formula; symmetry; theory; result
gallium aluminum phosphide GaAlP2; R3m, #160; DFT (PBEsol); "stiffness matrix element C33 170.1 GPa; stiffness matrix element C44 43.16 GPa; νH 0.260; calculated Vickers hardness (empirical relation) 7.401 GPa; polycrystalline longitudinal sound velocity 6.828 km s⁻¹; shear sound speed (polycrystalline) 3.887 km s⁻¹"
Cu2GaN2I; I-4m2; BLYP; "stiffness matrix element C33 109.0 GPa; stiffness matrix element C44 18.98 GPa"